Computed values

crystal, symmetry, functional, separation between the antimony atom and each of its 4 nearest gallium atoms [Å], longitudinal force constant ΦL(Sb–Ga) for the 4 Ga atoms nearest to Sb [eV/Å²]
zinc-blende GaSb, F-43m, HSE, 2.64, 5.4